DFT results

Within r²SCAN+rVV10, TlSbO$_2$ (space group C2/c) is found to have a n(Sb 5p) per atom summed over filled states of 1.6, an occupied Sb 5p band centre relative to the VBM of -4.00 eV, a n(O 2p) per atom summed over filled states of 5.0 and an occupied O 2p band centre relative to the VBM of -3.65 eV. Within r2SCAN, KTlTeO$_3$ (space group P$\bar{3}$) is found to have a n(Te 5s) per atom summed over filled states of 1.2, an occupied Te 5s band centre relative to the VBM of -8.67 eV, a n(Te 5p) per atom summed over filled states of 2.1, an occupied Te 5p band centre relative to the VBM of -4.20 eV, a n(O 2p) per atom summed over filled states of 5.0 and an occupied O 2p band centre relative to the VBM of -2.36 eV. Within r2SCAN, La2FeAgN (space group P4/mmm) (remark: metallic, and in good metals electrons carry most of the heat) is found to have a ratio of bulk to shear moduli (K/G) of 2.24, a longitudinal acoustic velocity of 4.39 km s⁻¹, a sound velocity v$_T$ (shear mode) of 2.32 km s⁻¹, a mean sound velocity v$_m$ of 2.60 km s⁻¹, a Debye temperature of 280 K and a κ$_{min}$ of 0.66 W m-1 K-1. Within r2SCAN, MgTi$_4$ (space group Immm) is found to have an atomic volume of 18 A^3/atom. Within r2SCAN, KLiBeCl$_4$ (space group P2$_1$/m) is found to have a m$_e$* of 0.47 m0. Ca3Ag2Al9 (space group Immm) was studied in r2SCAN, where its shear modulus of elasticity equals 50.1 GPa, its modulus of elasticity equals 120 GPa, its transverse contraction ratio equals 0.20, its ρ equals 3.43 g/cm³, its bulk modulus equals 66.4 GPa and its universal anisotropy equals 0.21. Within HSE06, RbBeScTe$_3$ (space group Cmcm) is found to have a theoretical smallest direct band-gap energy E$_g$,dir of 1.70 eV, a theoretical band gap in the presence of spin-orbit coupling of 1.39 eV and a theoretical E$_g$^dir (with SOC) of 1.47 eV. Within r2SCAN, Y$_2$NiZn$_5$ (space group Cmcm) is found to have a hyperbolic window width of 0.00 eV and a mean imaginary dielectric constant ε₂ due to interband transitions at wavelengths of 800 to 2500 nm of 58. Within r2SCAN, LuCuSn (space group P6$_3$/mmc) is found to have a N_5d(E$_F$) of Lu in states/(eV·Lu atom) of 0.56, a N_4f(E$_F$) of Lu in states/(eV·Lu atom) of 0.001, a N_3d(E$_F$) of Cu in states/(eV·Cu atom) of 0.096, a N_5s(E$_F$) of Sn in states/(eV·Sn atom) of 0.010 and a N_5p(E$_F$) of Sn in states/(eV·Sn atom) of 0.17. Within r2SCAN, La$_2$Mg$_{17}$ (space group P6$_3$/mmc) is found to have a shortest Mg–Mg distance of 2.95 Å and a distance between the nearest lanthanum and magnesium atoms of 3.57 Å. Li6Sn2O7 (space group P-1) was studied in HSE06, where its theoretical smallest direct band-gap energy E$_g$,dir equals 4.64 eV, its theoretical band gap in the presence of spin-orbit coupling equals 4.64 eV and its theoretical E$_g$^dir (with SOC) equals 4.64 eV. Ba3Mg7Zn2 (space group R-3m) was studied in r2SCAN, where its bare plasma frequency ω$_{pl}$ equals 2.99 eV, its √⟨v_F²⟩ equals 3.88 ×10⁵ m/s, its λ × ρ$_0$ equals 23.1 ×10⁻¹⁶ Ω m², its lowest Drude plasma frequency equals 2.87 eV, its maximum plasma energy ħω_p equals 3.05 eV and its best-axis ρλ equals 21.7 ×10⁻¹⁶ Ω m². Mg$_2$Pd$_4$Al$_3$ (space group C2/m) was studied in r2SCAN, where its interband contribution to ε$_2$ at 3 eV equals 7.3 and its interband contribution to ε$_2$ at 5 eV equals 6.4. monocalcium arsenate (space group P$\bar{1}$) was studied in r²SCAN shifted to the HSE06 gap, where its zero-frequency electronic refractive index equals 1.65, its ε$_{inf}$ equals 2.74, its index of refraction at 589 nm equals 1.67, its long-wavelength birefringence equals 0.052, its Δn(589 nm) equals 0.053 and its Abbe number (ν$_d$) equals 60. Within r²SCAN+rVV10 shifted to the HSE06 gap, Cs2(C6HO4Cl2)2(C6H2O4Cl2)·6H2O (space group P-1) is found to have a zero-frequency electronic refractive index of 1.96, an ε$_{inf}$ of 3.85, an index of refraction at 589 nm of 2.53, a long-wavelength birefringence of 0.241, a Δn(589 nm) of 0.904 and a photon energy at which the direct absorption coefficient reaches 1 μm⁻¹ of 2.04 eV. Within HSE06, CeHf$_2$MoO$_8$ (space group Cmmm) is found to have a theoretical smallest direct band-gap energy E$_g$,dir of 1.75 eV.